DFT results

r2SCAN predicts that MoP in P-6m2 (WC-type structure, in shear on (0001) along [2-1-10], other stresses relaxed) (remark: past the first instability in r2SCAN) has an interatomic distance of the most elongated Mo-P neighbor pair at 24.5% applied shear strain of 2.804 Å, an interatomic distance of the most elongated Mo-P neighbor pair at 28% applied shear strain of 2.863 Å and an interatomic distance of the most elongated Mo-P neighbor pair at 31.5% applied shear strain of 2.924 Å. rev-vdW-DF2//r2SCAN+rVV10 predicts that the etch step *RuCl3 + *Cl → RuCl4(g) (the Ru is an adatom, and takes Cl from the terrace) on Cl-covered RuAl(110) (6.0 Cl/nm² on the terrace) (1.00 nm² cell) (remark: not checked against measurements; a structure isn't fully relaxed; its electronic state is in doubt; r2SCAN+rVV10's magnetism here may be an artefact; the open-shell product is less sure) has a net reaction energy after product desorption of 4.73 eV and an E$_{des}$(product) of 4.68 eV.